{"formula": "zinc blende GeSi", "case": "Cr at an interstitial site (Cr_i), ordered cell, defect charge +1, 2S = 5", "xc": "GGA-PBEsol", "Cr self-force constant (same in all directions) [eV/Å²]": 4.6}